Sn2Pb3Si3 [Cmm2], +0.5% biaxial strain in the (001) plane; vdW-DF-cx; calculated E_g 0.0 eV
CrCuSe2 [R3m, No. 160], at 5 GPa; hybrid DFT (HSE06); frequency of the lowest Γ-point optical mode (negative values denote imaginary frequencies) 82.86 1/cm